Simulation summary

Formula & System & Theory & Remark & Result \\
\hline
initially clean W(110) with 7.1 Cl atoms added per nm² & recoil ejection of W from the surface, kick along the outward normal to the W atom, which has 10 W-W and 2 W-Cl bonds to the surface and lies 1.93 Å below the highest atom, 0.85 nm² cell at 0 K, one trajectory after a recoil of 13.18 eV & r2SCAN molecular dynamics & - & potential energy change at 15.07 fs 1.32 eV; potential energy change at 31.36 fs 3.64 eV; potential energy change at 47.26 fs 4.48 eV; potential energy change at 69.23 fs 6.77 eV; potential energy change at 95 fs 9.21 eV; potential energy change at 121.79 fs 10.25 eV \\
OH-terminated amorphous HfO2 (6.7 OH nm⁻²) & C atom (in a molecule with no bond to the surface; bonded to H and 2 C; one of 2 alike) of intact adsorbed pyrrole, coverage 0.84 per nm² & PBEsol ΔSCF on r2SCAN+rVV10 geometries & not checked against measurements; one small patch, and a learned potential made the glass & core-level C 1s binding-energy shift (relative to C bonded to H and 2 C in gaseous pyrrole) -0.91 eV \\